Simulation summary

KVS2O8 [C2/m] / mBEEF (remark: doubtful: it includes the strain energy of another functional's geometry) / formation energy per atom -2.1 eV per atom
tetragonal ordered Cs0.25K0.25Na0.5MgAs [I4mm] / WC (remark: doubtful: it includes the strain energy of another functional's geometry) / formation energy per atom -0.7 eV per atom
AgZn5 [F-43m] / DFT-r2SCAN / formation energy per atom 0.0 eV per atom
tetragonal Au3 Mn5 [P4/mmm] / DFT-PBEsol (remark: not the ground state) / formation energy per atom 0.2 eV per atom
Y9ZnGa2 [Cmmm] / SevenNet-0 (machine-learned potential) / formation energy per atom -0.3 eV per atom
tetragonal Al8 Cu1 Ga4 Pt1 Y2 [I4/mmm] / DFT-PBEsol / formation energy per atom -0.5 eV per atom
Li2HgSiSSe3 [Cm] / DFT-PBEsol / formation energy per atom -0.8 eV per atom
tetragonal In5 Ti4 Zn1 [P4/mmm] / DFT (LDA) (remark: doubtful: it includes the strain energy of another functional's geometry) / formation energy per atom -0.1 eV per atom